First-principles data

LAK on r2SCAN geometries gives an O atom (bonded to 1 Ga and 2 Zn; 3.00 Å from the defect) at interstitial H (charge -1; as a hydroxyl; nearest metals Zn at 2.3 Å, Zn at 2.5 Å, Zn at 2.6 Å, In at 2.7 Å and Ga at 3.3 Å) in amorphous InGaZnO₄ (a-InGaZnO₄) (remark: such values missed their lab check; a learned potential made the glass; it may ionize in a larger cell; metals trap two of the electrons, and in HSE06 such forms are almost never as stable as charge +1) a quadrupole coupling C_Q of ¹⁷O of 4.64 MHz.